According to r²SCAN, a Zn atom (with a share of the trapped electrons; neighbours O at 2.06, 2.16, 2.17 and 2.26 Å; nearest metal Ga at 2.60 Å; 1.94 Å from the defect) at an O vacancy holding one H (charge -1; as H on metal; the missing O was bonded to 2 Ga and 1 Zn; nearest metals Ga at 1.4 Å, Zn at 1.9 Å, Ga at 2.3 Å, Ga at 3.0 Å and Zn at 3.4 Å) in InGaZnO₄ (amorphous) (remark: not checked against measurements; a learned potential made the glass; it may ionize in a larger cell; metals trap two of the electrons, and in HSE06 such forms are almost never as stable as charge +1; without the cell's charged background, about 0.2 eV higher per unit of positive charge; with the core hole its sign may differ) has an initial-state zinc 1s core-electron binding energy minus its mean value in the film without defects of 0.09 eV and an initial-state zinc 1s core-electron binding energy minus that of the same atom without the defect of 0.51 eV.
According to HSE06 ΔSCF on r²SCAN geometries, amorphous 1:3:6 indium-gallium-zinc oxide (defect-free) (remark: such values missed their lab check; a learned potential made the glass) has a ΔΔE_B(O 1s − In 3d), atom-averaged, relative to crystalline In₂O₃, highest of 8 quenched samples of 0.33 eV, a sample-to-sample variation (1σ) of the shift in the average O 1s minus In 3d binding-energy separation for 8 quenched samples of 0.1 eV, an average over 8 quenched samples of the change in the mean O 1s less Zn 2p binding-energy difference relative to crystalline ZnO of -0.24 eV, a sample-minus-crystalline ZnO shift in the mean O 1s − Zn 2p binding-energy difference, min over 8 quenched samples of -0.28 eV, a ΔΔE_B(O 1s − Zn 2p), atom-averaged, relative to crystalline ZnO, highest of 8 quenched samples of -0.20 eV and a sample-to-sample variation (1σ) of the shift in the average O 1s minus Zn 2p binding-energy separation for 8 quenched samples of 0.03 eV.
According to rev-vdW-DF2, Si₂H₆ adsorbed on Si-terminated PtSi(011) (axes b < a < c) with 6.3 Cl per nm² adsorbed beforehand (1.58 nm² cell) (remark: this method missed its lab check on clean surfaces) has an E_ads (negative if bound) of -0.27 eV and a ΔE_ads relative to the clean surface (positive = weaker adsorption) of 0.08 eV.
At the HSE06 on r²SCAN+rVV10 geometries level, an α-In2Se3-type monolayer of Al2Se3 in its polar form (the polar form is taken with its fourfold metal below and sixfold above, in an applied vertical field D/ε0, positive upward, atoms held fixed, steps are vacuum above minus below, without the applied field's own drop) (remark: not checked against measurements) shows a potential step at an applied field of -2 V/nm of -3513.3 mV, a potential step at an applied field of 0 V/nm of -1954.8 mV and a potential step at an applied field of 2 V/nm of -393.5 mV.
At the harmonic transition-state theory on RPBE//rev-vdW-DF2 level, the reaction SiCl2I2* → SiClI2* + Cl* on Si/Ti-terminated Ti5Si3(0001) (remark: the program warned about an electronic state; it probably has a faster way to split; only an estimate, as no saddle converged; a reactant or product has no intact minimum) shows a log10 of the reverse rate coefficient in s⁻¹ per surface site at 300 °C, for unit coverages of the reacting species of -6.3.
At the r²SCAN level, Al on Zn's site next to Na on Zn's site in wurtzite ZnO [P63mc] (charge 0, C1 symmetry, local vibrational mode: the highest of 7, mainly a stretch of O-Al) (remark: its lab check passed, but had no case like this) shows a harmonic isotopic shift on replacing ¹⁶O with ¹⁸O at a site 1.75 Å from the defect's Al of -24.9 cm⁻¹.
At the HSE06 level, a Ge dopant on an Al site next to a Zn dopant on an Al site in aluminium nitride (charge -1, spin 1/2, about C1 symmetry, nucleus: N with 3 Al at 1.87 to 1.89 Å and 1 Ge at 2.00 Å, 2.0 Å from the atom with the most spin) (remark: this charge is never the stable one) shows a ¹⁴N A-tensor eigenvalue of smallest magnitude of 66.4 MHz, an intermediate-magnitude principal value of the ¹⁴N hyperfine tensor of 66.7 MHz, a largest-magnitude principal value of the ¹⁴N hyperfine tensor of 82.6 MHz and a core contribution to A_iso(¹⁴N) of -4.12 MHz.
According to rev-vdW-DF2//r²SCAN+rVV10, the removal of one surface atom as WO2F2(g) on tungsten (110) surface with a half-monolayer (2×1) oxygen overlayer in threefold hollow sites, after adsorption of 21.2 fluorine atoms per square nanometer (1.13 nm² cell) (remark: not checked against measurements; a rebuilt layer, which a real surface needn't reach; an upper bound) has an energy of removal at the most favourable site found, using surface ligands where any are needed of 2.41 eV.
According to harmonic transition-state theory on r²SCAN+rVV10//rev-vdW-DF2, the reaction MoCp2* + O* → Mo(Cp)* + cyclo[CH(O)CHCHCHCH]* on Mo(111) (remark: the same calculation in rev-vdW-DF2 missed its lab check on barriers; an adsorbate's ring lies on the surface, and has nearly left its metal; only an estimate, as no saddle converged) has a log10 of the forward rate constant in s⁻¹ at 200 °C, per site at unit coverages of -11.2, a log10 of the forward rate constant in s⁻¹ at 300 °C, per site at unit coverages of -7.0 and a log10 of the forward rate constant in s⁻¹ at 400 °C, per site at unit coverages of -4.1.
At the HSE06 (partly with r²SCAN force constants) + T-matrix and Boltzmann transport level, a K dopant on a Ga site in beta-gallium sesquioxide (octahedral Ga site, charge -2, no free-carrier scattering, 1e20 defects/cm³, averaged over directions) (remark: the same calculation in r2SCAN missed its lab check on dopants that give free carriers; the defect's scattering is probably a little low) shows a lattice contribution to the thermal conductivity at 200 K of 19.8 W/m-K, a lattice contribution to the thermal conductivity at 400 K of 9.96 W/m-K and a lattice contribution to the thermal conductivity at 600 K of 6.82 W/m-K.
According to r²SCAN on HSE06 geometries, a Ti dopant on a Ge site in α-quartz germanium(IV) oxide [P3₁21] (charge +1, spin 1/2, about C1 symmetry, nucleus: Ge with 4 O at 1.73 to 1.75 Å, 3.64 Å from the atom with the most spin) (remark: a lower, rearranged state exists) has a ⁷³Ge quadrupolar coupling constant of -15.9 MHz and a local spin population from Voronoi analysis of -0.001 electrons.
At the DD-PBE0 on HSE06 geometries level, a Mn dopant on a Ga site next to a Zn dopant on a Ga site in gallium mononitride (charge +1, spin 1, about Cs symmetry, nucleus: Mn with 4 N at 1.75 to 1.83 Å, part of the defect and with the most spin) (remark: not checked against measurements) shows a nuclear quadrupole coupling constant of ⁵⁵Mn of 9.13 MHz.
According to HSE06, a Ga dopant on a Si site next to a Ge vacancy in zinc-blende Si₀.₅Ge₀.₅ [F4̄3m] (an ordered alloy, net spin 1 μB at charge 0 and 2 μB at charge -1) (remark: the same atoms are lower as another defect; the spin is unsure; the carrier changes its orbital on the way; from an extrapolated curve; such barriers missed their lab check, and real ones can be far lower) has a classical barrier for electron capture at charge state 0 (configuration-coordinate diagram) of 0.33 eV.
According to r²SCAN, IrAl3 [P63/mmc] (Na3As-type structure, in tension along [2-1-10], other stresses relaxed) has an elastic modulus E in the small-strain limit of 132 GPa.
According to r²SCAN+rVV10, a Si atom (bonded to 2 H, and to 2 O and 2 Hf of the surface) of intact adsorbed SiH2 on amorphous HfO2 with 6.7 OH per nm² (coverage 0.84 per nm²) (remark: one small patch, and a learned potential made the glass; at best metastable, as a reacted form is lower; a bond of the surface opens) has a minimum Si–H bond length of 1.48 Å, a maximum Si–H bond length of 1.66 Å, a shortest adsorbate–surface Si–O distance of 1.75 Å, a maximum bond length r_max(Si–O_surf) of 1.86 Å, a shortest adsorbate–surface Si–Hf distance of 2.61 Å and a maximum bond length r_max(Si–Hf_surf) of 2.67 Å.
According to RPBE//r²SCAN+rVV10, the reaction Al* + 3 HCl(g) + PEt3(g) → Al vacancy holding 3 H + AlCl3(PEt3)(g) at a top Al atom (originally bonded to 3 O) on bare (0001) surface of α-Al₂O₃ (1.37 nm² cell) (remark: not checked against measurements) has an overall reaction energy, normalized per atom removed of -2.50 eV.
At the r²SCAN level, an O atom (bonded to 2 In and 1 Ga; 2.91 Å from the defect) at an O vacancy holding two H (charge +2; as one H on metal and a hydroxyl; the missing O was bonded to 2 In and 1 Ga; nearest metals Ga at 1.8 Å, In at 2.3 Å, In at 2.9 Å, In at 3.7 Å and Ga at 3.7 Å) in amorphous In-Ga oxide (In:Ga = 1:1) (remark: not checked against measurements; a learned potential made the glass; without the cell's charged background, about 0.2 eV higher per unit of positive charge; with the core hole its sign may differ) shows an initial-state oxygen 1s core-electron binding energy minus its mean value in the film without defects of -0.40 eV and an initial-state oxygen 1s core-electron binding energy minus that of the same atom without the defect of 0.05 eV.
According to ωB97X-D3(BJ), gaseous MgCl(NiPr2)⁻ (doublet, anion of: chloro(diisopropylamido)magnesium) has a Hirshfeld atomic charge of Mg of 0.09 e, a Hirshfeld atomic charge of Cl of -0.48 e, a ligand charge (Hirshfeld), diisopropylamido of -0.61 e, a Hirshfeld spin density on Mg of 0.83, a Hirshfeld spin density on Cl of 0.05 and a Hirshfeld spin population of the diisopropylamide ligand of 0.12.
At the transition-state theory with Eckart tunneling on PW6B95-D3(BJ)//ωB97X-D3(BJ) level, the gas-phase ligand exchange Ni(acac)2 + SiH(CH3)3 → NiH(acac) + Si(CH3)3(OC(CH3)(CHC(CH3)(O))) (acac: acetylacetonate) (remark: not checked against measurements; a ground state's spin is unsure) shows a log10 of the bimolecular rate constant in cm³/(molecule·s) at 100 °C (high-pressure limit) of -26.6, a log10 of the bimolecular rate constant in cm³/(molecule·s) at 200 °C (high-pressure limit) of -24.4, a log10 of the bimolecular rate constant in cm³/(molecule·s) at 300 °C (high-pressure limit) of -22.9 and a log10 of the bimolecular rate constant in cm³/(molecule·s) at 400 °C (high-pressure limit) of -21.9.
According to harmonic transition-state theory on rev-vdW-DF2, the cleavage of CCCHCC* into CCHCC* and C* on Al/Cu-terminated θ-CuAl₂(101) (remark: this method missed its lab check on barriers; the surface itself rearranges; the saddle has no imaginary mode on a rigid slab; the barrier may be too low, as DFT didn't follow the whole path) has a log10 of the reverse rate coefficient in s⁻¹ per surface site at 300 °C, for unit coverages of the reacting species of 5.7.
At the HSE06 ΔSCF level, a Zn atom (bonded to 3 O at 1.93 to 2.10 Å and 1 N at 2.04 Å; bonded to the added N; 5.4 Å into the amorphous InGaZn4O7 from the interface) at N on O's site with added H (charge 0; 6.8 Å into the amorphous InGaZn4O7 from the interface) in a stack of amorphous Al2O3 on amorphous InGaZn4O7 (remark: atoms' shifts narrowly missed their lab check; one small model of the interface; includes a wider rearrangement of the stack) shows a Zn 2p binding energy shift relative to the average inside the defect-free amorphous InGaZn₄O₇ of 0.17 eV.
According to RPBE on rescaled r²SCAN geometries, a free-standing 1.32 nm thick (101) film of diplatinum silicide [I4/mmm] (12 atomic layers, both faces Pt-terminated and cut 0.82 Å above the next Si layer, 300 K, current along [1-1-1]) (remark: not checked against measurements) has a width-normalized ballistic conductance of 7.66 G₀/nm, a conductance per unit cross-section in the ballistic limit of 0.446 ×10¹⁵ S/m², a per-area ballistic conductance ratio (G/A)/(G/A)_bulk of 0.568 and a conductivity ratio σ/σ_bulk assuming equal, constant relaxation times of 0.391.
According to PBEsol ΔSCF on HSE06 geometries, a C atom (bonded to 1 C at 1.34 Å and 3 Si at 1.96 to 1.99 Å; bonded to the added C; 0.2 Å into the 4H-SiC from the interface) at interstitial C (charge +1; spin moment 1 μB; 1.1 Å into the amorphous SiO2 from the interface) in a stack of SiO₂ on (11̄00) 4H-SiC (remark: atoms' shifts narrowly missed their lab check; one small model of the interface; includes a wider rearrangement of the stack; atoms move off their sites) has a C 1s initial-state shift referenced to the same atom without the defect of 0.91 eV and a C 1s chemical shift due to final-state effects, relative to the same atom in the defect-free system of 0.21 eV.
According to HSE06-D3(BJ)//r²SCAN+rVV10 with a CCSD(T) cluster correction, the etch step (*Si)2(*SiH)Si(NH2) + HBr(g) → (*Si)2(*SiH)SiBr + NH3(g) (HBr replacing NH2) on silicon (100)-(2×1) surface whose dimers each carry one NH₂ and one H, with NH₂ always on the same side of the row (1.18 nm² cell) (remark: not checked against measurements; a proton is already shared or passed in the adsorbed state) has an adsorption energy E_ads before reaction (negative = exothermic) of -0.95 eV.